DFT results

| compound | symmetry | case | method | remark | E_form [eV per atom] |
|---|---|---|---|---|---|
| Ta2TiPt2Se10 | Cm, monoclinic | 2D sheet, 1-layer | r2SCAN+D3(BJ) | - | -0.7 |
| Zr2BTe | P63/mmc, hexagonal | - | HSE | doubtful: it includes the strain energy of another functional's geometry | -1.0 |